Simulation summary

[HSE06] monoclinic hafnium oxide (P21/c), complex of O-site C and O-site S (remark: C_O–S_O(+6) may not be converged; a level of C_O–S_O may be missing): metastable ε(+7/+6) − Ev = 0.07 eV, metastable Ec − ε(+7/+6) = 5.62 eV, metastable ε(+6/+5) − Ev = 2.90 eV, metastable Ec − ε(+6/+5) = 2.79 eV